BaSrSeSO₈ (P3m1) was studied in MACE-MPA-0 (machine-learned potential) (remark: doubtful: the cell and its end members may not have kept one structure), where its E_mix (ref. BaSrS₂O₈ and BaSrSe₂O₈, both P3̄m1) equals 6.988 meV atom⁻¹.